DFT results

Ca2Pb4Se3S3 [P2/m] was studied in HLE17, where its hole mass (harmonic mean over directions) equals 0.299 m_e.